First-principles data

[Sb(C4H3O6)(OH)(H2O)]- (solvent: water), seesaw, singlet, ligand bound by 1 alcohol O and 1 carboxyl O, protonated at alcohol O; ligand, in any protonation state: L-tartrate
functional: B3LYP-D4/C-PCM with 12 explicit outer waters
mean bond length from Sb to the ligand's alcohol O: 2.021 Å
average Sb–O bond distance for coordinated carboxy groups: 2.206 Å
mean antimony–oxygen distance for coordinated OH⁻: 2.010 Å
mean Sb–O(water) bond distance: 2.388 Å
hydrogen-bond number NHB (donor: solute, acceptor: outer waters): 1
number of HOH···solute hydrogen bonds from the outer waters: 8

gaseous GeCl2Br, name: bromodichlorogermyl radical
functional: ωB97X-D3(BJ)
harmonic wavenumber of normal mode 1 of 6 in order of increasing frequency: 108 1/cm
harmonic wavenumber of normal mode 2 of 6 in order of increasing frequency: 124 1/cm
harmonic wavenumber of normal mode 3 of 6 in order of increasing frequency: 158 1/cm
harmonic wavenumber of normal mode 4 of 6 in order of increasing frequency: 309 1/cm
harmonic wavenumber of normal mode 5 of 6 in order of increasing frequency: 422 1/cm
harmonic wavenumber of normal mode 6 of 6 in order of increasing frequency: 441 1/cm

Si(100)-(2×1), with one H on each dimer atom, In atom (bonded to H and 3 Cl) of intact adsorbed InCl3, coverage 0.85 per nm²
functional: r2SCAN on r2SCAN+rVV10 geometries
remark: at best metastable, as a reacted form is lower
In Bader charge (ground state): 1.57 e

ZrN (space group Fm-3m), randomly placed C atoms on N sites, 12.0 per 100 lattice sites, or 24% of the N sites
functional: DFT-PBEsol
Fermi-level DOS per atom: 0.30 states/(eV atom)

amorphous InGaZnO4, O atom (bonded to 1 In and 2 Ga; 3.14 Å from the defect) at an O vacancy (charge +2; the missing O was bonded to 1 In, 1 Ga and 1 Zn; nearest metals Zn at 2.0 Å, Ga at 2.3 Å, In at 2.5 Å, Ga at 3.1 Å and Ga at 3.3 Å)
functional: DFT-r2SCAN
remark: such values missed their lab check; a learned potential made the glass
nuclear quadrupole coupling constant C_Q of ¹⁷O: 5.60 MHz
quadrupolar asymmetry parameter ηQ: 0.42

indium zinc oxide (amorphous, 1 In per 2 Zn), Zn atom (neighbours O at 1.89, 1.95 and 1.99 Å; nearest metal Zn at 2.58 Å; 1.8 Å from the defect) with the most spin in its sphere at an O vacancy (charge +1; the missing O was bonded to 3 In and 2 Zn; nearest metals Zn at 1.8 Å, In at 2.2 Å, In at 2.4 Å, Zn at 2.5 Å and In at 2.7 Å)
functional: LAK on r2SCAN geometries
remark: not checked against measurements; a learned potential made the glass; it may ionize in a larger cell; the isotropic part lacks core polarization; this form is never the stable one in HSE06
isotropic value of the ⁶⁷Zn hyperfine A tensor: 216 MHz
zinc-67 principal hyperfine parameter A of smallest magnitude: 206 MHz
principal value of A(⁶⁷Zn) with the second-largest magnitude: 207 MHz
principal value of A(⁶⁷Zn) with the largest magnitude: 236 MHz

Hf2Pd2In (space group P4/mbm), r²SCAN geometry
functional: HSE06 + Boltzmann transport with a constant relaxation time
remark: the same calculation in r2SCAN missed its lab check on Hall coefficients for a constant mean free path; so anisotropic that a polycrystal's value can lie far from the mean
low-field ordinary Hall constant at 295 K for a field applied along the a direction (positive if hole-like): 2.13 ×10⁻¹⁰ m³/C
ordinary Hall coefficient R0 in the low-field limit (T = 295 K, H ∥ c, negative for electrons): 9.75 ×10⁻¹⁰ m³/C
directional mean of the ordinary Hall coefficient for ωcτ ≪ 1 at 295 K (RH < 0 for electrons): 4.67 ×10⁻¹⁰ m³/C

hydroxylated anatase TiO2(001), with 4.7 terminal OH per nm², etch step HCl(g) → Cl (on 1 Ti) + H (on 1 O) (HCl splitting its H-Cl bond, starting over Ti and O), 1.28 nm² cell
functional: r2SCAN+rVV10
r(Cl-H) at the TS, bond broken: 1.47 Å
lower bound on the imaginary frequency of the first-order saddle point: 451 1/cm